DFT results

When BaPd2PAs (space group P4/mmm) (+3% biaxial strain in the (001) plane) is calculated with DFT-PBEsol, the lattice constant a is 4.393 Å, the density is 7.068 g/cm³, the mean distance to the nearest neighbour is 2.676 Å, the shortest distance from As to its first shell of neighbours is 2.561 Å, the longest distance from As to its first shell of neighbours is 2.634 Å and the strain normal to the (001) plane is -2.846 %.
When 2H-ZnS is calculated with DFT-PBE, the lattice constant a is 3.846 Å, the lattice constant c is 6.307 Å, the density is 4.005 g/cm³ and the mean distance to the nearest neighbour is 2.357 Å. Experiment gives ZnS (P63mc) a = 3.822, c = 6.259 Å (hexagonal) and a density of 4.09 g/cm³ (wurtzite 2H, X-ray density).
We ran DFT-PBE on Sb2S2Te (space group I4/mmm) and found that its lattice constant a is 4.524 Å, its lattice constant c is 12.67 Å, its density is 5.575 g/cm³, its mean distance to the nearest neighbour is 2.871 Å, its shortest distance from Te to its first shell of neighbours is 3.638 Å and its longest distance from Te to its first shell of neighbours is 3.892 Å.
We ran DFT-PBEsol on tetragonal Na2NiCl4 (space group I4_1/amd, tetragonal) (ε_biax = +3% in the (001) plane) and found that its lattice constant a is 8.004 Å, its lattice constant c is 10.05 Å, its density is 2.543 g/cm³, its mean distance to the nearest neighbour is 2.391 Å, its shortest distance from Ni to its first shell of neighbours is 2.247 Å and its longest distance from Ni to its first shell of neighbours is 2.247 Å.
When hexagonal InAlO3 (space group P6_3/mmc, hexagonal) (at 4.5 gigapascals) is calculated with DFT-PBEsol, the lattice constant a is 3.232 Å, the lattice constant c is 11.82 Å, the density is 5.894 g/cm³, the mean distance to the nearest neighbour is 1.926 Å, the shortest distance from O to its first shell of neighbours is 1.866 Å and the longest distance from O to its first shell of neighbours is 1.869 Å.
When orthorhombic BaSrHfTiO6 (space group Pmmm, orthorhombic) is calculated with DFT-PBEsol, the lattice constant a is 4.052 Å, the lattice constant b is 5.691 Å, the lattice constant c is 5.695 Å, the density is 6.919 g/cm³ and the mean distance to the nearest neighbour is 2.156 Å.
When tetragonal LaHfN2 (space group P4/mmm, tetragonal) is calculated with DFT-PBEsol, the lattice constant a is 3.458 Å, the lattice constant c is 4.871 Å, the density is 9.845 g/cm³ and the mean distance to the nearest neighbour is 2.436 Å.
We ran DFT (r2SCAN) on Ti2V2Si3Pd (space group Pm) and found that its lattice constant a is 5.127 Å, its lattice constant b is 3.600 Å, its lattice constant c is 6.328 Å, its density is 5.531 g/cm³, its mean distance to the nearest neighbour is 2.459 Å and its β of the conventional cell is 93.53 °.
When orthorhombic Nb3VCN3 (space group Pmm2, orthorhombic) (uniaxial [010] strain of -2%) is calculated with DFT-PBE, the lattice constant a is 3.099 Å, the lattice constant b is 4.287 Å, the lattice constant c is 6.240 Å, the density is 7.685 g/cm³, the mean distance to the nearest neighbour is 2.117 Å and the shortest distance from Nb to its first shell of neighbours is 2.143 Å.
When orthorhombic GaAl2Sb3 (space group Imm2, orthorhombic) is calculated with DFT (r2SCAN), the lattice constant a is 4.366 Å, the lattice constant b is 13.09 Å, the lattice constant c is 6.162 Å, the density is 4.614 g/cm³ and the mean distance to the nearest neighbour is 2.665 Å.
We ran DFT-PBE on tetragonal LaAlO3 (space group I4/mcm, tetragonal) (uniaxial [001] strain of +2%) and found that its lattice constant a is 5.352 Å, its lattice constant c is 7.815 Å, its density is 6.346 g/cm³, its mean distance to the nearest neighbour is 2.046 Å, its shortest distance from La to its first shell of neighbours is 2.542 Å and its longest distance from La to its first shell of neighbours is 2.911 Å. Experiment gives unstrained LaAlO3 (perovskite, R-3c) a density of 6.532 g/cm³ (from unit-cell volume).
When CsCl-type RbI is calculated with DFT-PBEsol, the lattice constant a is 4.352 Å, the density is 4.278 g/cm³, the mean distance to the nearest neighbour is 3.769 Å, the shortest distance from Rb to its first shell of neighbours is 3.769 Å and the longest distance from Rb to its first shell of neighbours is 3.769 Å. As measured, RbI (NaCl type, Fm-3m) has a density of 3.55 g/cm³.
We ran PBE+U on monoclinic RbCoSn3O8 (space group Cm, monoclinic) and found that its lattice constant a is 14.74 Å, its lattice constant b is 3.185 Å, its lattice constant c is 10.41 Å and its β of the conventional cell is 134.7 °.
We ran PBE+D3(BJ) on monoclinic Al4S3Se3 (space group P2/m, monoclinic) (uniaxial [100] strain of +0.75%) and found that its lattice constant a is 6.204 Å, its lattice constant b is 3.550 Å, its lattice constant c is 9.000 Å, its density is 3.695 g/cm³, its mean distance to the nearest neighbour is 2.403 Å and its shortest distance from Se to its first shell of neighbours is 2.435 Å.
When Ge15Si (space group P3m1) (-1.2% biaxial strain in the (0001) plane) is calculated with DFT-PBE, the lattice constant a is 4.010 Å, the lattice constant c is 26.72 Å, the density is 4.986 g/cm³, the mean distance to the nearest neighbour is 2.465 Å, the shortest distance from Si to its first shell of neighbours is 2.448 Å and the longest distance from Si to its first shell of neighbours is 2.449 Å.
When monoclinic Si6C5Ge (space group Cm, monoclinic) (ε_biax = -3% in the (010) plane) is calculated with DFT-PBEsol, the lattice constant a is 16.46 Å, the lattice constant b is 3.206 Å, the lattice constant c is 5.130 Å, the density is 3.696 g/cm³, the mean distance to the nearest neighbour is 1.898 Å and the shortest distance from Si to its first shell of neighbours is 1.825 Å.
We ran DFT-PBEsol on tetragonal Na4SSe (space group P4/mmm, tetragonal) and found that its lattice constant a is 4.685 Å, its lattice constant c is 6.638 Å, its density is 2.314 g/cm³, its mean distance to the nearest neighbour is 2.852 Å, its shortest distance from Na to its first shell of neighbours is 2.843 Å and its longest distance from Na to its first shell of neighbours is 3.415 Å.
We ran DFT-PBE on trigonal NbZr2CN2 (space group P3m1, trigonal) (at 6 gigapascals) and found that its lattice constant a is 3.212 Å, its lattice constant c is 7.822 Å, its density is 7.495 g/cm³, its mean distance to the nearest neighbour is 2.247 Å and its mean distance from the Nb site to its 6 nearest neighbours is 2.242 Å.
When orthorhombic Cu2NiSn (space group Cmcm, orthorhombic) is calculated with DFT-PBE, the lattice constant a is 5.369 Å, the lattice constant b is 9.619 Å, the lattice constant c is 4.330 Å, the density is 9.044 g/cm³, the mean distance to the nearest neighbour is 2.591 Å and the shortest distance from Ni to its first shell of neighbours is 2.635 Å.
We ran DFT-PBE on spinel MnGa2O4 and found that its lattice constant a is 8.536 Å, its density is 5.519 g/cm³ and its mean distance to the nearest neighbour is 2.031 Å. Experiment gives it a = 8.461 Å (spinel).
When hexagonal TiMoN2 (space group P-6m2, hexagonal) (uniaxial [1-100] strain of +1.2%) is calculated with DFT-PBE, the lattice constant a is 2.917 Å, the lattice constant c is 5.395 Å, the density is 7.235 g/cm³, the mean distance to the nearest neighbour is 2.144 Å, the shortest distance from N to its first shell of neighbours is 2.140 Å and the longest distance from N to its first shell of neighbours is 2.163 Å.
When HgZnS2 (space group P3m1) (+0.8% uniaxial strain along [0001]) is calculated with DFT-PBE, the lattice constant a is 4.012 Å, the lattice constant c is 6.739 Å, the density is 5.834 g/cm³, the mean distance to the nearest neighbour is 2.424 Å, the shortest distance from Zn to its first shell of neighbours is 2.353 Å and the longest distance from Zn to its first shell of neighbours is 2.428 Å.
When monoclinic WZr2SnS8 (space group Pm, monoclinic) (at 4 gigapascals) is calculated with rev-vdW-DF2, the lattice constant a is 6.338 Å, the lattice constant b is 3.497 Å, the lattice constant c is 11.18 Å, the density is 5.066 g/cm³, the mean distance to the nearest neighbour is 2.480 Å and the mean distance from the S site to its 3 nearest neighbours is 2.526 Å.
When tetragonal Ti2PdZn (space group P4/mmm, tetragonal) (ε_biax = -3% in the (001) plane) is calculated with DFT-PBEsol, the lattice constant a is 3.094 Å, the lattice constant c is 6.248 Å, the density is 7.429 g/cm³, the mean distance to the nearest neighbour is 2.684 Å, the shortest distance from Zn to its first shell of neighbours is 2.681 Å and the longest distance from Zn to its first shell of neighbours is 3.124 Å.